Simulation summary

LAK on r²SCAN geometries predicts that an O atom (bonded to 2 In and 1 Ga; 2.65 Å from the defect) at interstitial H (charge -1; as H on metal; nearest metals Zn at 1.6 Å, Zn at 2.0 Å, In at 2.7 Å, Ga at 2.8 Å and Zn at 3.1 Å) in amorphous InGaZnO4 (cooled at 270 K/ps) (remark: such values missed their lab check; a learned potential made the glass; usually not the lowest form at this charge; includes a lasting rearrangement of the glass) has a ¹⁷O quadrupole coupling C_Q (eQV_zz/h) of 4.09 MHz.

harmonic transition-state theory on rev-vdW-DF2 predicts that the loss of one Cl atom from adsorbed WCl5 to the W(110) surface, leaving WCl4* and Cl* (remark: this method missed its lab check on barriers; it probably has a faster way to split) has a log10 of the forward rate constant in s⁻¹ at 200 °C of 11.7, a log10 of the forward rate constant in s⁻¹ at 300 °C of 11.9, a log10 of the forward rate constant in s⁻¹ at 400 °C of 12.0, a log10 of the backward rate constant in site⁻¹ s⁻¹ at 300 °C and unit coverages of 4.5 and a log10 of the reactive sticking probability at 300 °C of 0.0.

PBEsol predicts that lithium and indium co-doped zinc blende ZnO, 4.17 at.% Li and 4.17 at.% In on the cation sublattice (no applied stress, one SQS realization with cell contents Zn44Li2In2O48) (remark: not checked against measurements) has a lattice constant a of 4.561 Å.

PBEsol gives rutile-type TiO2 with 1 Te substituted for Ti per 16 formula units (stress-free, space group Cm, the ideal rutile cell's axes a ≤ b) (remark: the same calculation in PBEsol on the r2SCAN+rVV10 structure missed its lab check) an electronic dielectric constant along a of 7.73, an ε_∞ (E ∥ b) of 7.73 and an electronic (ion-clamped) permittivity along c of 9.37.

r²SCAN gives magnesium-doped ZrO2 in the polar Pca2_1 phase, Mg on 3.12% of cation sites with compensating V_O on 1.56% of O sites (epitaxially strained to the (111) plane of the polar phase at +2% biaxial strain, in its own lowest-energy orientation, single Zr31MgO63 SQS) (remark: not checked against measurements) a total energy relative to the ferroelectric orthorhombic (Pca2_1) film of 0.0 meV per formula unit.

harmonic transition-state theory on rev-vdW-DF2 predicts that dissociation of adsorbed cyclo[C(CH(CH2)(CH3))CHCC(CH3)(O)CHCH] into cyclo[C(CH(CH2)2)CHCC(CH3)(O)CHCH]* and H* on Ru(10-15) (remark: this method missed its lab check on barriers) has a log10 of the forward rate constant in s⁻¹ at 200 °C of 5.6, a log10 of the forward rate constant in s⁻¹ at 300 °C of 6.8, a log10 of the forward rate constant in s⁻¹ at 400 °C of 7.7 and a log10 of the backward rate constant in site⁻¹ s⁻¹ at 300 °C and unit coverages of 6.4.

transition-state theory on optB88-vdW//r²SCAN+rVV10 predicts that H2O adsorbed on a full inhibitor layer of pyrrole (bound by pyrrole + OH* → C4H4N* + H2O; 3.3 per nm²) on a-HfO2 with an OH site density of 6.7 sites/nm² (10 Pa gas pressure, 1.19 nm² cell) (remark: r2SCAN+rVV10 missed its lab check on layers' densities and losses; one patch of a glass that a learned potential made) has a log10 of the equilibrium fractional coverage by the intact molecule at 250 °C, ignoring reactions of -3.0.

ωB97M-V//r²SCAN+rVV10 gives the reaction Cl* + B2H6 → H* + B2H5Cl on Cl/Si0.5Ge0.5(100)-(2×1) (two Cl per dimer, one on each atom) (slab cell with a surface area of 1.22 nm²) (remark: not checked against measurements; one random arrangement of the alloy) an energy change of reaction from isolated reactants to adsorbed products of 0.07 eV, a net reaction energy with reactants and products at infinite separation of 0.29 eV and an energy cost of desorbing the volatile by-product of 0.22 eV.

PBEsol gives wurtzite GaN with Mg on 4.17% of the cation sites and Sn on 4.17% of the cation sites (stress-free, one quasi-random Ga44Mg2Sn2N48 cell) (remark: not checked against measurements) a basal-plane static dielectric constant at fixed strain of 10.28 and a clamped static relative permittivity along the c axis of 11.44.

scalar-relativistic Hartree-Fock predicts that an isolated neutral Sr–Xe atom pair (lowest electronic state found, classical scattering, repulsive part of the potential, vs. center-of-mass energy) (remark: not checked against measurements) has a diffusion cross-section Q⁽¹⁾ at E = 100 eV of 6.40 Å², a diffusion cross-section Q⁽¹⁾ at E = 300 eV of 3.70 Å², a diffusion cross-section Q⁽¹⁾ at E = 1000 eV of 1.92 Å² and a diffusion cross-section Q⁽¹⁾ at E = 3000 eV of 1.01 Å².

HSE06 on r²SCAN geometries (VASP) predicts that B_Si at the ESF on the (111) plane in Si (#227) (in the q = -1 charge state) (remark: not checked against measurements) has a segregation energy at the site closest to the fault plane (negative = bound) of 0.010 eV and a ΔE_seg (most favorable site near the fault, negative = segregation favored) of 0.008 eV.

transition-state theory on HSE06-D3(BJ)//r²SCAN+rVV10 predicts that the reaction O-H* + HfI4 → O-HfI3* + HI on a-TiO2 with an OH site density of 4.1 sites/nm² (10 Pa gas pressure, 1.46 nm² cell) (remark: r2SCAN+rVV10 missed its lab check on sticking probabilities; one patch of a glass that a learned potential made) has an Arrhenius E_a of the reaction from the adsorbed state at 250 °C of 0.55 eV, a log10[k(250 °C)/s⁻¹] for the adsorbed precursor state reacting of 7.6, a lg(k_rev/s⁻¹), T = 250 °C of 10.8 and a log10 of the reaction probability at 250 °C of 0.0.

optB88-vdW//rev-vdW-DF2 predicts that breakdown of CCHCHCHC already adsorbed on Si-terminated Mo3Si(110) into CHCHCHC* and adsorbed C (remark: not checked against measurements) has a Δ_rE for separately adsorbed species of 0.79 eV.

LAK on r²SCAN geometries predicts that an O atom (bonded to 2 Ga and 1 Zn at 1.84 to 2.01 Å) in amorphous Ga-Zn-O with Ga:Zn = 5:1 (pristine structure from quench run 2) (remark: such values missed their lab check; a learned potential made the glass) has a ¹⁷O quadrupole coupling C_Q (eQV_zz/h) of 5.35 MHz.

r²SCAN with spin–orbit coupling + Boltzmann transport predicts that YPd (Cmcm) (remark: the same calculation in r2SCAN missed its lab check) has a phonon-limited electrical resistivity along a at 373 K of 19.8 uOhm cm, a ρ_ph along the b axis at 373 K of 34.7 uOhm cm, a phonon-limited electrical resistivity along c at 373 K of 14.1 uOhm cm and an average electrical resistivity over crystal directions at 373 K, phonon scattering only of 20.0 uOhm cm.

r²SCAN+rVV10 gives calcium-doped HfO2 in the polar Pca2_1 phase, Ca on 3.12% of cation sites with compensating V_O on 1.56% of O sites ((001) film with ε_xx = ε_yy = -2% in the film plane, one Hf31CaO63 SQS supercell, homogeneous reversal via space group Pbcm, O atoms traversing the cation planes) an average relative displacement of anions and cations on polarization reversal of 0.684 Å and a path-averaged Z* per anion of -1.97 e.

rev-vdW-DF2 with spin-orbit coupling gives a 5-layer stack of BN in Ab Bc Cb Ac Ca stacking (anion positions in capital letters, lowest atomic plane first) (remark: not checked against measurements) an E_CBM(M) − E_vac (top side) of -1.942 eV, a projected weight of the lowest-energy conduction band state on layer 1 from the bottom of 8 %, a projected weight of the lowest-energy conduction band state on layer 2 from the bottom of 37 %, a projected weight of the lowest-energy conduction band state on layer 3 from the bottom of 39 %, a projected weight of the lowest-energy conduction band state on layer 4 from the bottom of 14 % and a projected weight of the lowest-energy conduction band state on layer 5 from the bottom of 2 %.

r²SCAN gives an In atom (bonded to 5 O; 3.29 Å from the defect) at an O vacancy holding two H (charge +2; as one H on metal and a hydroxyl; the missing O was bonded to 3 In and 1 Zn; nearest metals Zn at 1.8 Å, In at 2.1 Å, In at 2.4 Å, In at 2.4 Å and Ga at 3.8 Å) in amorphous In-Ga-Zn-O (In:Ga:Zn = 2:1:1) (remark: such values missed their lab check, which had only other elements; a learned potential made the glass) a ¹¹⁵In C_Q of 123 MHz and a quadrupolar asymmetry of 0.34.

PBEsol predicts that the band of the umbrella of CH3 bonded to Si (mixed with the rock of CH3 bonded to N; 2 modes per cell) at the reacting site before the step O-H* + O-SiMe2(NMe2)* → (O)2SiMe2* + HNMe2 (earlier: SiMe2(NMe2)2 binds at O-H and loses NMe2 as HNMe2) on a-SiO2 terminated by OH at an areal density of 4.1 nm⁻² (A_cell = 1.5 nm²) (remark: not checked against measurements; one small patch, and a learned potential made the glass; rough, from few k-points) has an IR band intensity per simulation cell (sum over both field directions parallel to the surface) of 70 km/mol.

r²SCAN+rVV10 predicts that a free-standing (0001) film of 4 cation layers cut from layered hexagonal (P63/mmc) ZnO (indexed with a = 3.4 Å, b = 3.4 Å, c = 4.4 Å, no adsorbates) (remark: not checked against measurements) has a surface energy σ (mean of both faces) of 0.74 J m-2, a ΔE vs. bulk WZ (P63mc) of 339.1 meV per cation, an energy of the crystal that it was cut from relative to the bulk wurtzite (P63mc) phase of 106.9 meV per cation and an absolute vacuum-level difference between the two surfaces of 0.00 eV.

r²SCAN gives an O atom (bonded to 2 In and 1 Zn; to 2 In, 1 Ga and 1 Zn without the defect; 3.72 Å from the defect) at interstitial H (charge -1; as a hydroxyl; nearest metals In at 2.6 Å, In at 2.6 Å, Zn at 2.7 Å, Zn at 2.8 Å and Zn at 3.0 Å) in amorphous In-Ga-Zn-O (In:Ga:Zn = 2:1:2) (remark: such values missed their lab check; a learned potential made the glass; it may ionize in a larger cell; metals trap two of the electrons, and in HSE06 such forms are almost never as stable as charge +1; includes a lasting rearrangement of the glass) a ¹⁷O quadrupole coupling C_Q (eQV_zz/h) of 4.79 MHz and a quadrupolar asymmetry of 0.14.

r²SCAN gives V(Si) in 3C-CSi (most stable configuration of each charge state) (remark: the same atoms are lower as another defect; the spin is unsure; one charge would lose its carrier to a band; not checked against measurements) a trap level E_t − E_v (1+/0) of -0.10 eV, a pressure coefficient of the (+1/0) charge transition level with respect to the valence band edge of 1 meV/GPa and a pressure dependence of the (+1/0) level depth below E_C, d(E_C − E_T)/dP of -3 meV/GPa.

binary-encounter-Bethe (BEB) theory on Hartree-Fock orbitals with an ωB97M-V threshold gives gaseous SiMe3F (name: fluorotrimethylsilane) (remark: not checked against measurements) a maximum of the total ionization cross section σ_ion(E) for electron collisions of 12.4 Å² and an electron energy E_max at peak ionization cross section of 78 eV.

RPBE predicts that the Σ17 (530)[001] symmetric tilt grain boundary in C11b MoSi2 (remark: not checked against measurements) has a GB energy of 1.570 J m-2.

PBE0-D3(BJ)//ωB97X-D3(BJ) gives electron-impact ion-pair formation from gas-phase La(OH) giving La⁺ + OH⁻ (remark: not checked against measurements; an atom's spin-orbit lowering may be too small) a thermodynamic threshold (T = 0 K) of 9.13 eV.

PBEsol predicts that random substitution of platinum by aluminum in Al3Pt2 (#164) (6.0 defects per 100 lattice sites, i.e. 15% of the Pt sublattice) has a g(E_F), electronic density of states per atom at the Fermi level of 0.20 states/(eV atom).

harmonic transition-state theory on optB88-vdW//rev-vdW-DF2 gives the decomposition CHCHCHCHCHCH* → CHCHCHCHCHC* + H* over Al-terminated γ-TiAl(110) (remark: the same calculation in rev-vdW-DF2 missed its lab check on barriers) a log10 of the forward rate constant in s⁻¹ at 200 °C of 8.2, a log10 of the forward rate constant in s⁻¹ at 300 °C of 9.1, a log10 of the forward rate constant in s⁻¹ at 400 °C of 9.7 and a log10 of the backward rate constant in site⁻¹ s⁻¹ at 300 °C and unit coverages of 2.9.

B3LYP-D4/C-PCM predicts that the second transition state in the aqueous cleavage of the Ga-As bond of Ga(OH)2(H2O)-AsH2 (a cluster model of GaAs) by H2SO4 (3 further explicit waters, etchant at 1 mol/L, its parts already together, a path on which the metal first binds the new group; at this point: Ga-O forms) has a d(Ga–As) for the bond to the leaving group of 2.500 Å, an imaginary frequency (absolute value) of 60 cm⁻¹, a gallium–oxygen separation along the forming bond of 2.771 Å and a bond angle between the attacking and departing groups of 68 °.

harmonic transition-state theory on rev-vdW-DF2 gives Si2H6* → 2 SiH3* on Cl-precovered Mo(110) (8.9 Cl/nm²) (lateral cell area: 1.12 nm²) (remark: this method missed its lab check on clean surfaces' barriers; an adsorbed state may be short-lived; the layer rearranges into a higher form than its reference, and a lower one may exist; only an estimate, as no saddle converged) a log10 of the forward rate constant in s⁻¹ at 200 °C of -3.6, a log10 of the forward rate constant in s⁻¹ at 300 °C of -1.2 and a log10 of the forward rate constant in s⁻¹ at 400 °C of 0.5.

r²SCAN+rVV10 gives a Se vacancy near the interface of h-BN on monolayer WSe2 (z = 1.6 Å into the ML WSe2 from interface 2, site with 3 W nearest neighbours) (remark: one site in one model; not converged with the cell's size; the same calculation in HSE06 missed its lab check) an ε(0/-1) − E_VBM (monolayer WSe2) of 1.11 eV.

r²SCAN gives an O atom (bonded to 1 Ga and 3 Zn; 3.36 Å from the defect) at an O vacancy holding one H (charge -1; as H on metal; the missing O was bonded to 2 Ga and 2 Zn; nearest metals Ga at 1.3 Å, Zn at 1.8 Å, Zn at 2.0 Å, Zn at 3.1 Å and Ga at 3.6 Å) in amorphous In-Ga-Zn-O (In:Ga:Zn = 1:3:6) (remark: not checked against measurements; a learned potential made the glass; metals trap two of the electrons, and in HSE06 such forms are almost never as stable as charge +1; includes a lasting rearrangement of the glass; without the cell's charged background, about 0.2 eV higher per unit of positive charge; with the core hole its sign may differ) an initial-state O 1s core-level shift (CLS) from the mean O binding energy in the defect-free film of -0.11 eV and a ΔE_B(O 1s, initial state) with respect to the same site in the defect-free cell of -0.14 eV.

ωB97X-D3(BJ) gives gaseous ZrH3(SH)⁻ (doublet, anion of: trihydrido(sulfanyl)zirconium) a zero-point vibrational energy of 0.624 eV, a min. harmonic vib. freq. of 223 cm⁻¹ and a harmonic wavenumber of the highest-frequency mode of 2645 cm⁻¹.